Crystal	Space group	System	Theory	Result
Ti₈CN₄	P4̄m2	arsenic dissolved at low concentration	r2SCAN	E_sol(As_Ti) 2.28 eV; heat of solution of arsenic on the titanium sublattice at the solubility limit 4.53 eV; change in supercell volume on replacing one titanium atom with arsenic 5.4 Å3
ScAl₃C₃	P6₃/mmc	(101̄0) slab	r2SCAN	surface energy σ 2.06 J/m²
Pb₂₃GeO₂₄	Amm2	-	HSE06+D3	computed band gap with SOC 1.53 eV; mass density 9.59 g/cc; E_hull (compound itself excluded from the hull) 31 meV per atom
HfSe₂S	P2₁/m	(001) slab	r2SCAN	ionisation energy 5.77 eV
CuGaSeS	I2₁2₁2₁	Cu_Ga	r2SCAN, against HSE06's band edges	deepest defect energy level (above the VBM or below the CBM, whichever is closer) 0.68 eV
Ga₂Ti₇O₆	C2/m	(201̄) slab	RPBE	Ead of O using RPBE -1.95 eV
HoRh₄Si₂	Pnma	(101) slab	r2SCAN	workfunction 4.47 eV
Cd₃TeS₂	Fdd2	Fᵢ	the study of a defect in DD-RSH-CAM (with r2SCAN+rVV10's lattice and size correction)	depth of the defect donor level below the conduction band edge (DD-RSH-CAM functional) 1.35 eV; defect acceptor ionization energy EA − EV from DD-RSH-CAM 0.74 eV; min(ET − EV, EC − ET) for the deepest defect level in DD-RSH-CAM 0.74 eV